solid Rh(C12H21Si)(C5H11Si)2 (C12H21Si has SMILES Cc1c(C)c([Si](C)(C)C)[c-](C)c1C, C5H11Si has SMILES [CH-]=C[Si](C)(C)C) (molecules packed in space group P212121, Z(primitive) = 4) was studied in rev-vdW-DF2 (remark: this method missed its lab check on differences between like compounds; this functional's sublimation energies depend on the pseudopotentials), where its electronic sublimation energy (no vibrational corrections) equals 134.0 kJ/mol, its estimated sublimation enthalpy ΔH_sub at 298 K (static ΔE_sub − 2RT) equals 129.0 kJ/mol, its ΔE (crystal → unrelaxed gas-phase molecules) equals 151.8 kJ/mol and its conformational energy change from the in-crystal to the relaxed gas-phase geometry equals -17.8 kJ/mol. Within HISS, Al on Ga's site next to a vacancy of Ga in InGaZnO4 [P2/m] (with its cations ordered, net spin 1 μB at charge -2 and 0 μB at charge -3, in a metastable form at charge -3) is found to have a mass-weighted lattice relaxation ΔQ between the -2 and -3 charge states of 4.75 amu^½ Å and a largest atomic displacement between the -2 and -3 charge states of 0.34 Å. Within r²SCAN ΔSCF on r²SCAN+rVV10 geometries, an F atom (bonded to 3 Ti of the surface) of reacted MoF6 (split into F4MoO (with O from the slab, on O and Ti) and 2 × F (on Ti)) on bare rutile TiO2(110) (coverage 0.87 per nm²) (remark: not checked against measurements; other products may be lower) is found to have a F 1s XPS chemical shift referenced to the F atom bonded to Mo in the free MoF6 molecule of -1.73 eV, an initial-state contribution to the F 1s core-level shift relative to F bonded to Mo in gas-phase MoF6 of -0.41 eV and a final-state term of ΔBE(F 1s) vs. gas-phase MoF6 (reference F bonded to Mo) of -1.32 eV. perovskite-type SrZrO3 incorporating 1 Al on the Zr sublattice and 1 H in the interstices per 8 formula units (lowest-energy config. found, stress σ = 0, s.g. P1) was studied in DFT-PBEsol (remark: not checked against measurements), where its lowest zone-centre optical mode frequency (41-atom cell, LO–TO splitting neglected) equals 40 cm⁻¹ and its frequency of the hardest optical Γ mode in the 41-atom cell with no LO-TO correction equals 2797 cm⁻¹. Within r²SCAN on HSE06 geometries, Mn incorporated on the B sublattice in zinc-blende BN (charge +1, spin 1/2, about D2d symmetry, nucleus: B with 4 N at 1.56 to 1.57 Å, 3.62 Å from the atom with the most spin, mean of 2 alike) (remark: in a test radical the isotropic part was over 25% off the all-electron value) is found to have an a_iso(¹¹B) of 0.39 MHz and a dipolar hyperfine coupling T of ¹¹B (A∥ = a_iso + 2T) of 0.62 MHz. A C atom (in C6H17N3Zr; bonded to 3 H and N; one of 5 alike) of the adsorbed product of the step O-Zr(NMe2)3* + O → O-Zr(NMe2)2(NMeCH2)* + OH (earlier: Zr(NMe2)4 binds at O-H and loses NMe2 as HNMe2) on (101) face of alpha-cristobalite SiO2 carrying 4.9 hydroxyls per square nanometre as single silanols (adsorbate coverage of 0.61 per nm²) was studied in HSE06 ΔSCF on r²SCAN+rVV10 geometries (remark: not checked against measurements; the product may have lower forms), where its ΔBE C 1s vs. isolated Zr(NMe2)4 molecule (C bonded to 3 H and N, 8-atom average) equals -0.18 eV. Within DFT-r2SCAN, B trapped at a vacancy of Nb in NbC [Fm-3m] (B next to 3 C) is found to have a lowest of the three local vibrational mode energies of B (host atoms fixed) of 64 meV, an energy quantum of the second-highest of the three localised boron vibrations with the host held fixed of 81 meV and a highest of the three localised-mode energies of boron (frozen host) of 81 meV. Within r²SCAN on HSE06 geometries, Fe on Hf's site in HfSiO4 [I41/amd] (charge +1, spin 7/2, about C1 symmetry, nucleus: O with 1 Si at 1.69 Å and 1 Fe at 2.12 Å, 2.12 Å from the atom with the most spin) (remark: in a test radical the isotropic part was over 25% off the all-electron value) is found to have an isotropic hyperfine interaction with the oxygen-17 nucleus of -24.7 MHz and a ¹⁷O anisotropic HFCC A_aniso (A∥ = A_iso + 2A_aniso) of -11.4 MHz. Within ωB97M-V/C-PCM//B3LYP-D4, aqueous scission of the Si-Si bond in SiH2-Si by water, assisted by H3PO4, on the edge of a 10-atom silicon cage terminated with H, a cluster model of Si (100) (3 extra explicit H2O, [etchant] = 1 M, direct route, no adduct) (remark: this method missed its lab check) is found to have a Gibbs free energy barrier at 25 °C (largest rise from the reactants or any preceding minimum) of 146.3 kJ/mol and a log10(k_Eyring/s⁻¹) per bond at 25 °C with 1 mol/L etchant of -12.8. Within r²SCAN+rVV10//rev-vdW-DF2, SiH4* → SiH3* + H* on the Ni-terminated (100) surface of δ-Ni2Si (b < a < c setting) with 2.9 PF3/nm² preadsorbed (A = 1.05 nm²) (remark: the same calculation in rev-vdW-DF2 missed its lab check on clean surfaces' barriers) is found to have an energy barrier for the surface reaction from the adsorbed initial state of 0.01 eV, a transition-state energy referenced to the vapour-phase reactant of -1.93 eV and an E_TS(covered) − E_TS(clean), both relative to the gas phase of -0.07 eV. Within DFT-r2SCAN, one excess Al atom in hydrogenated a-SiCN at 21 at.% H (charge q = 0, average of all cells) (remark: not checked against measurements; the glass is a bond-switching model; the guest binds to a flaw of the glass in some cells) is found to have a barrier to diffuse 10 Å from its lowest-energy site of 4.64 eV. Cleavage along the (100) plane of orthorhombic PdSi [Pnma] (isostructural with MnP, b axis shortest and c longest, split between layers 0.83 Å apart to give two silicon-terminated surfaces) was studied in DFT-r2SCAN, where its traction at a rigid opening displacement of 1.4 Å equals 12.9 GPa, its traction at a rigid opening displacement of 1.9 Å equals 5.66 GPa, its traction at a rigid opening displacement of 2.6 Å equals 1.50 GPa and its traction at a rigid opening displacement of 3.6 Å equals 0.37 GPa. Cl on Se's site next to N on Se's site in 2H-WSe2 [P63/mmc] (2H polytype, at the measured lattice, charge 0, C3v symmetry, local vibrational mode: the highest of 3, 2-fold degenerate) was studied in DFT-PBEsol, where its harmonic wavenumber ν̃ equals 610 cm⁻¹. A Ti atom (bonded to 4 O) of intact adsorbed Ti(OiPr)4 on pristine iridium (111) substrate (adsorbate coverage of 0.63 per nm²) was studied in r²SCAN ΔSCF on r²SCAN+rVV10 geometries (remark: its lab check passed, but had no case like this; its calibration, in a metal, may not carry over; less sure for a transition metal in a compound), where its E_B(Ti 2p3/2) (E_F = 0, calibrated to one experimental line) equals 456.15 eV. amorphous gallium zinc oxide (2:1 Ga:Zn) with one O replaced by Cl (averaged across sites, E_F at the CBM, relative to half the Cl2 and half the O2 energies) was studied in HISS (remark: a learned potential made the glass; not checked against measurements), where its E^f (q = +1) equals 3.04 eV. Within DFT-r2SCAN, a Zn atom (bonded to 5 O; to 4 O without the defect; 2.38 Å from the defect) at interstitial H (charge -1; as a hydroxyl; nearest metals Zn at 2.4 Å, Zn at 2.5 Å, Ga at 2.6 Å, Ga at 2.8 Å and Zn at 3.0 Å) in gallium zinc oxide (amorphous, 1 Ga per 1 Zn) (remark: not checked against measurements; a learned potential made the glass; metals trap two of the electrons; includes a lasting rearrangement of the glass; without the cell's charged background, about 0.2 eV higher per unit of positive charge; with the core hole its sign may differ) is found to have an initial-state Zn 1s core-level binding energy shift relative to the Zn average in the defect-free film of -0.37 eV and an initial-state zinc 1s core-electron binding energy minus that of the same atom without the defect of -0.44 eV.